PBEsol on rescaled r2SCAN geometries gives cleavage through a sheet of interstitial H in the (111) plane of Cu (copper) (Fm-3m) (H coverage 4.52 atoms nm⁻² or 1 per 4 primitive 1×1 cells, no net cell charge, cleavage through a 2.06 Å interlayer gap) (remark: not checked against measurements) a change in the work of rigid separation from the pure host value, per hydrogen atom of -0.59 eV, an ideal cleavage strength (rigid separation, estimated at the opening where the r2SCAN stress peaks) of 21.6 GPa and a relative change in peak traction compared with the pure crystal, estimated at the r2SCAN peak opening of -9.1 %.
PBEsol on rescaled r2SCAN geometries predicts that cleavage through a sheet of interstitial H in the (111) plane of Si (silicon) (Fd-3m) (7.8 H atoms/nm² (1 per primitive in-plane cell), charge-neutral supercell, cleaved between atomic layers 2.36 Å apart) (remark: not checked against measurements; the guests' form in the crystal is probably only metastable) has a change in the work of rigid separation from the pure host value, per hydrogen atom of -2.01 eV, an ideal cleavage strength (rigid separation, estimated at the opening where the r2SCAN stress peaks) of 7.54 GPa and a relative change in peak traction compared with the pure crystal, estimated at the r2SCAN peak opening of -64.7 %.
PBEsol on rescaled r2SCAN geometries gives cleavage through a sheet of interstitial H in the (100) plane of Mo (molybdenum) (Im-3m) (10.07 H atoms/nm² (1 per primitive in-plane cell), charge-neutral supercell, cleaved between atomic layers 1.58 Å apart) (remark: not checked against measurements; may be of another magnetic state) a change in the work of rigid separation from the pure host value, per hydrogen atom of -0.81 eV, an ideal cleavage strength (rigid separation, estimated at the opening where the r2SCAN stress peaks) of 35.0 GPa and a relative change in peak traction compared with the pure crystal, estimated at the r2SCAN peak opening of -17.0 %.
r2SCAN+rVV10 on r2SCAN geometries predicts that cleavage through a sheet of interstitial H in the (0001) plane of SiC (silicon carbide) (P63mc) (4H stacking, 1 H per primitive (1×1) surface cell (12.2 per nm²), neutral supercell, separated between atomic planes initially 1.89 Å apart, one half ending in Si and the other in C) (remark: not checked against measurements; may depend on the slab's thickness; the guests by themselves already part the crystal) has a change in the work of rigid separation from the pure host value, per hydrogen atom of -3.87 eV.
PBEsol on rescaled r2SCAN geometries gives cleavage through a sheet of interstitial H in the (111) plane of Pt (platinum) (Fm-3m) (H coverage 3.72 atoms nm⁻² or 1 per 4 primitive 1×1 cells, no net cell charge, cleavage through a 2.27 Å interlayer gap) (remark: not checked against measurements) a change in the work of rigid separation from the pure host value, per hydrogen atom of -1.01 eV, an ideal cleavage strength (rigid separation, estimated at the opening where the r2SCAN stress peaks) of 26.0 GPa and a relative change in peak traction compared with the pure crystal, estimated at the r2SCAN peak opening of -15.2 %.
r²SCAN predicts that cleavage through a sheet of interstitial H in the (110) plane of GaAs (F-43m) (8.8 H per nm² or 2 per primitive cell of the plane, neutral cell, cut between atomic planes 2.00 Å apart, with Ga and As outermost on both sides) (remark: not checked against measurements; the guests' form in the crystal is probably only metastable) has a change in the work of rigid separation from the pure host value, per hydrogen atom of -0.15 eV, a peak tensile stress in unrelaxed cleavage of 15.4 GPa and a relative shift of the maximum traction from the pure-crystal value of -6.7 %.
r²SCAN predicts that cleavage through a sheet of interstitial H in the (10-10) plane of AlN (aluminum nitride) (P63mc) (B4 structure, planar density of hydrogen atoms 6.47/nm², equivalent to 1 in each primitive cell of the plane, zero net cell charge, atomic layers 1.79 Å apart at the cleavage plane, each half ending in Al and N) (remark: not checked against measurements) has a change in the work of rigid separation from the pure host value, per hydrogen atom of -1.13 eV, a peak tensile stress in unrelaxed cleavage of 38.1 GPa and a relative shift of the maximum traction from the pure-crystal value of -14.5 %.
r²SCAN predicts that cleavage through a sheet of interstitial H in the (10-10) plane of Si3N4 (silicon nitride) (P63/m) (structure type: β-Si3N4, 9.06 H/nm² = 2 per in-plane primitive cell, net cell charge: 0, interlayer distance at cut: 1.24 Å, termination: Si on both sides) (remark: not checked against measurements) has a change in the work of rigid separation from the pure host value, per hydrogen atom of -2.60 eV, a peak tensile stress in unrelaxed cleavage of 27.9 GPa and a relative shift of the maximum traction from the pure-crystal value of -50.6 %.
PBEsol on rescaled r2SCAN geometries predicts that cleavage through a sheet of interstitial H in the (111) plane of Al (aluminum) (Fm-3m) (H coverage 7.26 atoms nm⁻² or 1 per 2 primitive 1×1 cells, no net cell charge, cleavage through a 2.30 Å interlayer gap) (remark: not checked against measurements) has a change in the work of rigid separation from the pure host value, per hydrogen atom of -0.44 eV, an ideal cleavage strength (rigid separation, estimated at the opening where the r2SCAN stress peaks) of 9.00 GPa and a relative change in peak traction compared with the pure crystal, estimated at the r2SCAN peak opening of -26.2 %.